Computed values

Compound; Functional; Remark; Thermochemical threshold energy at 0 K [eV]
the gas-phase dissociative electron attachment e⁻ + Mo(CO) → Mo⁻ + CO; B2GP-PLYP-D3(BJ)//ωB97X-D3(BJ); not checked against measurements; -0.13
the gas-phase dissociative electron attachment e⁻ + SiF(OH) → SiF⁻ + OH; CCSD(T)//ωB97X-D3(BJ); not checked against measurements; 4.68
gas-phase ion-pair formation e⁻ + Sb(vinyl) → Sb⁻ + C2H3⁺ + e⁻; ωB97M-V//ωB97X-D3(BJ); not checked against measurements; 9.90
gas-phase dissociative electron attachment e⁻ + LaH(vinyl)2 → La(vinyl)2⁻ + H; B2GP-PLYP-D3(BJ)//ωB97X-D3(BJ); not checked against measurements; 2.24
gas-phase dissociative electron attachment e⁻ + Bi(NMe2) → Bi⁻ + NMe2; PBE0-D3(BJ)//ωB97X-D3(BJ); "not checked against measurements; a ground state's spin is unsure"; 0.42
gas-phase dissociative ionization e⁻ + PtMe3 → PtMe2⁺ + CH3 + 2 e⁻; ωB97M-V//ωB97X-D3(BJ); not checked against measurements; 9.60
the gas-phase dissociative ionization e⁻ + Hf(OtBu)3 → Hf(OtBu)2⁺ + OtBu + 2 e⁻; r2SCAN-D4//ωB97X-D3(BJ); not checked against measurements; 10.77
dissociative ionization of gaseous GeF4(NH3) into GeF3(NH3) + F⁺ + 2 e⁻ by electron impact; PBE0-D3(BJ)//ωB97X-D3(BJ); not checked against measurements; 22.59